Calculated properties

With a collision-limit estimate on PBE0-D3(BJ), we obtain for the gas-phase reaction CoMe(CO)4 → Co(CO)4 + Me (remark: not checked against measurements) an upper-bound log10 k(p→∞) at 200 °C, with k in s⁻¹ of 1.7, an upper-bound log10 k(p→∞) at 300 °C, with k in s⁻¹ of 4.7 and an upper-bound log10 k(p→∞) at 400 °C, with k in s⁻¹ of 6.8.
Calculations on the gas-phase reaction Ca(EtCp)2 → Ca(EtCp) + EtCp with a collision-limit estimate on ωB97M(2)//PBE0-D3(BJ) (remark: not checked against measurements) yield an upper-bound log10 k(p→∞) at 200 °C, with k in s⁻¹ of -21.9, an upper-bound log10 k(p→∞) at 300 °C, with k in s⁻¹ of -14.5 and an upper-bound log10 k(p→∞) at 400 °C, with k in s⁻¹ of -9.3.